First-principles data

H-covered GaN(0001), with one Al atom in the nearest like top site that isn't bonded to the site, reaction H* + H* → H2(g) (recombinative desorption) at two neighbouring top atoms (Ga-H and Ga-H), H on 3 of every 4 surface atoms, 1.05 nm² slab cell / transition-state theory on rev-vdW-DF2//r2SCAN+rVV10 (remark: r2SCAN+rVV10 missed its lab check on barriers) / log10 of the rate constant of crossing the barrier in s⁻¹ (700 °C): 2.2 / log10 of the rate constant of crossing the barrier in s⁻¹ (900 °C): 4.4 / log10 of the rate constant of crossing the barrier in s⁻¹ (1100 °C): 5.9
a free-standing (-101) film of 8 cation layers cut from monoclinic (P21/c) ZrO2, with 3 × (O replaced by 2 F) on each face per 35 Å² cell / r2SCAN+rVV10 (remark: not checked against measurements) / change from the bulk in the spacing between cation layers 1 and 2 (counted from the surface, mean of both faces): 9.7 % / change from the bulk in the spacing between cation layers 2 and 3 (counted from the surface, mean of both faces): 2.2 % / change from the bulk in the spacing between cation layers 3 and 4 (counted from the surface, mean of both faces): -0.9 % / change from the bulk in the spacing between cation layers 4 and 5 (counted from the surface, mean of both faces): -0.9 %
Cu(111) (clean surface), surface Cu atom (bonded to 9 Cu, and to Mo of the adsorbate; 0.2 Å below the adsorbate-free surface's top heavy atom) beside intact adsorbed MoCl5, surface coverage 1.14 nm⁻² / r2SCAN ΔSCF on r2SCAN+rVV10 geometries (remark: its lab check passed, but had no case like this; may include a change of magnetic state) / core-level Cu 2p3/2 binding energy (from the Fermi level, calibrated to one measured line): 932.85 eV / core-level Cu 2p3/2 binding-energy shift (relative to the substrate's own line): 0.05 eV / final-state (screening) part of the Cu 2p3/2 shift (relative to the substrate's own line): 0.11 eV
α-cristobalite SiO2(101) surface with a single-silanol density of 4.9 nm⁻², reaction O-H* + SiMe3(OMe) + H2O → O-SiMe3* + MeOH + H2O (first ligand exchange), surface supercell of 1.63 nm² / HSE06-D3(BJ)//r2SCAN+rVV10 (remark: not checked against measurements) / co-adsorption energy of both molecules before reaction (negative if bound): -1.60 eV / reaction energy (from the separated reactants to the separated products): -0.50 eV / reaction energy (from the separated reactants to the separated products, at the best site found): -0.59 eV / reaction energy (from the separated reactants to the adsorbed products, before desorption): -1.59 eV / desorption energy of both gaseous products: 1.09 eV